(110)-oriented cubic aluminium nitride surface (F-43m), slab thickness = 6.2 Å; GGA-PBEsol (remark: doubtful: it includes the strain energy of another functional's geometry); surface energy 2.37 J/m2
(11-20)-oriented ZnHgSe2 surface (P3m1), slab thickness = 8.5 Å; DFT-LDA (remark: doubtful: it includes the strain energy of another functional's geometry); surface energy 0.29 J/m2
β-Ga2O3 (C2/m), (001) surface, 16.8 Å film; MACE-MPA-0 (machine-learned potential); surface energy 0.93 J/m2
(010)-oriented WTi surface (Cmmm), slab thickness = 6.8 Å; EAM (force field); surface energy 1.93 J/m2
HfGeO4 (I41/a), (001) surface, 10.5 Å film; GGA-PBE (remark: doubtful: it includes the strain energy of another functional's geometry); surface energy 0.91 J/m2
(111)-oriented L12 Ni3Pt surface, slab thickness = 6.3 Å; DFT-LDA (remark: doubtful: it includes the strain energy of another functional's geometry); surface energy 2.33 J/m2
CdHgZn3S5 (R3m), (11-20) surface, 5.9 Å film; GGA-PBE (remark: doubtful: it includes the strain energy of another functional's geometry); surface energy 0.38 J/m2
(110)-oriented rock salt lithium chloride surface, slab thickness = 8.9 Å; r²SCAN; surface energy 0.40 J/m2
(0001)-oriented alpha-dirhodium trioxide surface, slab thickness = 7.0 Å; GGA-PBE; surface energy 1.19 J/m2
NbMoAs2 (P-6m2), (11-20) surface, 7.9 Å film; GGA-PBEsol; surface energy 1.41 J/m2
ZnSiN2 (R-3m), (11-20) surface, 8.5 Å film; SevenNet-0+D3(BJ) (machine-learned potential); surface energy 2.17 J/m2
magnesium metasilicate (MgSiO3) (C2/m), (100) slab, slab thickness = 15.5 Å; GGA-PBEsol; surface energy 1.12 J/m2